formula	space group	method	c11 [GPa]	c12 [GPa]	c13 [GPa]	c33 [GPa]	c44 [GPa]
Pt2TlZn	P4/mmm	PET-OMat-S (machine-learned potential)	160.7	88.45	106.9	139.3	-20.18
MoLa₂N₂O₂	P-6m2, No. 187	MACE-MPA-0 (machine-learned potential)	188.9	162.4	61.81	250.3	-628.5